First-principles data

Task: estimate the HSE06 result for wurtzite lithium bromide in P6₃mc.
Answer: calculated band-gap energy 6.2 eV
As measured, LiBr (NaCl structure, Fm-3m) has a band gap of 7.95 eV.